Computed values

We ran r2SCAN on Mg3IrCu [Cmcm] and found that its formation energy per atom is -0.23 eV per atom.
When C₂₅H₃₂F₆NO₂PRu [P1] is calculated with HSE06, the calculated minimum vertical gap between the valence and conduction bands is 4.33 eV and the calculated Eg^SOC is 4.21 eV.
We ran r2SCAN on Tl₂AgAl₃F₁₂ [R3̄m] and found that its calculated minimum vertical gap between the valence and conduction bands is 4.18 eV and its calculated Eg^SOC is 3.88 eV.
We ran r2SCAN on CsK₂Mg₂F₇ [I4/mmm] and found that its formation energy per atom is -3.42 eV per atom.
We ran r2SCAN on YMg₂Au₂Zn₂ [R3̄m] (remark: metallic, and in good metals electrons carry most of the heat) and found that its bulk modulus divided by modulus of rigidity is 2.66, its longitudinal wave speed cL is 3.84 km s⁻¹, its transverse wave speed cT is 1.92 km s⁻¹, its Debye-averaged speed of sound is 2.15 km s⁻¹, its Debye temperature θD is 238 K and its κ_min is 0.59 W/(m·K).
We ran r2SCAN on ZrIrGa₄ [Cmcm] and found that its optical reflectivity R at 450 nm is 57 %, its optical reflectivity R at 550 nm is 57 %, its optical reflectivity R at 633 nm is 57 % and its optical reflectivity R at 650 nm is 57 %.
We ran r2SCAN+rVV10 on MoNF₃ [P1̄] and found that its elastic constant C11 is 31.6 GPa, its elastic constant C12 is 11.0 GPa, its elastic constant C13 is 13.6 GPa, its elastic constant C22 is 70.0 GPa, its elastic constant C23 is 22.9 GPa and its elastic constant C33 is 35.9 GPa.
We ran r2SCAN on ScRhCuSn [F4̄3m] and found that its imaginary part of the interband dielectric function at 3 eV is 11 and its imaginary part of the interband dielectric function at 5 eV is 10.